- clean Cu2O(111), surface Cu atom (bonded to O; 1.0 Å below the adsorbate-free surface's top heavy atom; one of 3 alike) beside reacted SiH2(NHtBu)2 (split into C8H21N2Si (on Cu and O) and OH (with O from the slab, with no bond to the surface)), coverage 0.81 per nm²: PBEsol ΔSCF on r2SCAN+rVV10 geometries (remark: its lab check passed, but had no case like this; another termination may be more stable; the surface is metastable, as it has a lower form; includes a rearrangement of the slab; other products may be lower; less sure for a transition metal in a compound) Cu 2p3/2 core-level shift with respect to the substrate line 0.11 eV